Simulation summary

With r2SCAN meta-GGA, we obtain for K2CuH2F8 (space group P21/c) an electron density of states mass of 17 m_e, an effective density of conduction states at 300 K of 1.8e+21 per cm³, a distance to the next conduction band of its spin of 0.00 eV, a distance to the conduction bottom of the other spin of 0.51 eV, a hole mass of 20 m_e and a hole density of states mass of 8.0 m_e. With r2SCAN+rVV10, we obtain for C15H9NO2 (space group P-1) an electron density of states mass of 5.7 m_e, an effective density of conduction states at 300 K of 3.4e+20 per cm³, a distance to the next conduction band of 0.04 eV, a hole mass of 6.5 m_e, a hole density of states mass of 6.3 m_e and an effective density of valence states at 300 K of 4e+20 per cm³. With r2SCAN meta-GGA, we obtain for Al3Pu(BO3)4 (space group C2) an electron density of states mass of 13 m_e, an effective density of conduction states at 300 K of 1.2e+21 per cm³, a distance to the next conduction band of its spin of 0.01 eV, a distance to the conduction bottom of the other spin of 1.64 eV, a hole mass of 46 m_e and a hole density of states mass of 12 m_e. With r2SCAN+rVV10, we obtain for Tl3BrCl2 (space group Immm) an electron density of states mass of 0.84 m_e, an effective density of conduction states at 300 K of 1.9e+19 per cm³, a distance to the next conduction band of 1.04 eV, a hole mass of 0.46 m_e, a hole density of states mass of 1.0 m_e and an effective density of valence states at 300 K of 2.5e+19 per cm³. With r2SCAN+rVV10, we obtain for γ-GaSe (space group R3m) an electron density of states mass of 0.33 m_e, an effective density of conduction states at 300 K of 4.9e+18 per cm³, a distance to the next conduction band of 0.56 eV, a hole mass of 0.37 m_e, a hole density of states mass of 0.72 m_e and an effective density of valence states at 300 K of 1.5e+19 per cm³. In experiments on GaSe (phase not stated), the hole mass is 0.5 m_e (density-of-states, approximate value, p-type, Hall constant). With r2SCAN+U, we obtain for AcMoO4 (space group I41/a) an electron density of states mass of 4.2 m_e, an effective density of conduction states at 300 K of 2.2e+20 per cm³, a distance to the next conduction band of its spin of 0.02 eV, a hole mass of 9.4 m_e, a hole density of states mass of 8.6 m_e and an effective density of valence states at 300 K of 6.4e+20 per cm³. Calculations on Ba2AlPaO6 (space group Fm-3m) with r2SCAN meta-GGA yield an electron density of states mass of 42 m_e, an effective density of conduction states at 300 K of 6.9e+21 per cm³, a distance to the next conduction band of 0.67 eV, a hole mass of 4.0 m_e, a hole density of states mass of 16 m_e and an effective density of valence states at 300 K of 1.6e+21 per cm³. With r2SCAN+rVV10, we obtain for PdS2Cl6 (space group P-1) an electron density of states mass of 5.4 m_e, an effective density of conduction states at 300 K of 3.1e+20 per cm³, a distance to the next conduction band of 0.59 eV, a hole mass of 3.3 m_e, a hole density of states mass of 9.0 m_e and an effective density of valence states at 300 K of 6.8e+20 per cm³. With r2SCAN meta-GGA, we obtain for CsLaCuO3 (space group C2/m) an electron density of states mass of 6.8 m_e, an effective density of conduction states at 300 K of 4.5e+20 per cm³, a distance to the next conduction band of its spin of 0.00 eV, a hole mass of 0.83 m_e, a hole density of states mass of 5.3 m_e and an effective density of valence states at 300 K of 3e+20 per cm³. With r2SCAN meta-GGA, we obtain for CsZnTiOF5 (space group Imma) an electron density of states mass of 7.0 m_e, an effective density of conduction states at 300 K of 4.7e+20 per cm³, a distance to the next conduction band of 0.03 eV, a hole mass of 1.6 m_e, a hole density of states mass of 4.4 m_e and an effective density of valence states at 300 K of 2.3e+20 per cm³. With r2SCAN+rVV10, we obtain for NaAuThTe3 (space group Cmcm) an electron density of states mass of 0.83 m_e, an effective density of conduction states at 300 K of 1.9e+19 per cm³, a distance to the next conduction band of 0.00 eV, a hole mass of 0.58 m_e, a hole density of states mass of 1.9 m_e and an effective density of valence states at 300 K of 6.7e+19 per cm³. With r2SCAN+rVV10, we obtain for CsBiCdBr6 (space group P312) an electron density of states mass of 2.0 m_e, an effective density of conduction states at 300 K of 7.3e+19 per cm³, a distance to the next conduction band of 0.28 eV, a hole mass of 26 m_e, a hole density of states mass of 19 m_e and an effective density of valence states at 300 K of 2e+21 per cm³. Calculations on AuInSe2 (space group I-42m) with r2SCAN+rVV10 yield an electron density of states mass of 0.40 m_e, an effective density of conduction states at 300 K of 6.3e+18 per cm³, a distance to the next conduction band of 1.10 eV, a hole mass of 1.3 m_e, a hole density of states mass of 3.8 m_e and an effective density of valence states at 300 K of 1.9e+20 per cm³. Calculations on NaCaRhH6 (space group F-43m) with r2SCAN meta-GGA yield an electron density of states mass of 1.1 m_e, an effective density of conduction states at 300 K of 2.8e+19 per cm³, a distance to the next conduction band of 2.86 eV, a hole mass of 8.7 m_e, a hole density of states mass of 35 m_e and an effective density of valence states at 300 K of 5.2e+21 per cm³. With r2SCAN meta-GGA, we obtain for Gd5Ru2O12 (space group C2/m) an electron density of states mass of 7.5 m_e, an effective density of conduction states at 300 K of 5.2e+20 per cm³, a distance to the next conduction band of its spin of 0.04 eV, a hole mass of 3.8 m_e, a hole density of states mass of 6.3 m_e and an effective density of valence states at 300 K of 3.9e+20 per cm³. With r2SCAN+rVV10, we obtain for Li2Tl2NpTe4 (space group C2/m) an electron density of states mass of 6.1 m_e, an effective density of conduction states at 300 K of 3.8e+20 per cm³, a distance to the next conduction band of its spin of 0.01 eV, a hole mass of 1.2 m_e, a hole density of states mass of 1.8 m_e and an effective density of valence states at 300 K of 6e+19 per cm³. With r2SCAN meta-GGA, we obtain for Rb2Nb3O5Cl7 (space group C2/c) an electron density of states mass of 8.7 m_e, an effective density of conduction states at 300 K of 6.4e+20 per cm³, a distance to the next conduction band of 0.00 eV, a hole mass of 5.2 m_e, a hole density of states mass of 5.8 m_e and an effective density of valence states at 300 K of 3.5e+20 per cm³. With r2SCAN+U, we obtain for CrV2(PO4)3 (space group C2/c) an electron density of states mass of 13 m_e, an effective density of conduction states at 300 K of 1.2e+21 per cm³, a distance to the next conduction band of its spin of 0.08 eV, a hole mass of 18 m_e, a hole density of states mass of 15 m_e and an effective density of valence states at 300 K of 1.4e+21 per cm³. Calculations on BaNbF7 (space group Pa-3) with r2SCAN meta-GGA yield an electron density of states mass of 29 m_e, an effective density of conduction states at 300 K of 4e+21 per cm³, a distance to the next conduction band of 0.00 eV and a distance to the next valence band of 0.00 eV. With r2SCAN+U, we obtain for Ag2Mn(BO3)2 (space group R-3) an electron density of states mass of 13 m_e, an effective density of conduction states at 300 K of 1.2e+21 per cm³, a distance to the next conduction band of its spin of 0.06 eV, a hole mass of 4.3 m_e, a hole density of states mass of 16 m_e and an effective density of valence states at 300 K of 1.6e+21 per cm³. Calculations on HgCd3S4 (space group P-43m) with r2SCAN+rVV10 yield an electron density of states mass of 0.12 m_e, an effective density of conduction states at 300 K of 1.1e+18 per cm³, a distance to the next conduction band of 2.64 eV, a hole mass of 0.82 m_e, a hole density of states mass of 2.2 m_e and an effective density of valence states at 300 K of 8.2e+19 per cm³. With r2SCAN+U, we obtain for Ba3SrMo2O9 (space group P-3m1) an electron density of states mass of 2.1 m_e, an effective density of conduction states at 300 K of 7.4e+19 per cm³, a distance to the next conduction band of its spin of 0.00 eV, a hole mass of 5.8 m_e, a hole density of states mass of 12 m_e and an effective density of valence states at 300 K of 1e+21 per cm³. Calculations on K4BaNp3O12 (space group Im-3m) with r2SCAN meta-GGA yield an electron density of states mass of 6.1 m_e, an effective density of conduction states at 300 K of 3.8e+20 per cm³, a distance to the next conduction band of its spin of 0.00 eV, a hole density of states mass of 48 m_e, an effective density of valence states at 300 K of 8.2e+21 per cm³ and a distance to the next valence band of its spin of 0.00 eV. With r2SCAN+rVV10, we obtain for K3Nd3PaS8 (space group R-3m) an electron density of states mass of 0.51 m_e, an effective density of conduction states at 300 K of 9.1e+18 per cm³, a distance to the next conduction band of its spin of 0.17 eV, a distance to the conduction bottom of the other spin of 0.07 eV, a hole mass of 46 m_e and a hole density of states mass of 8.7 m_e.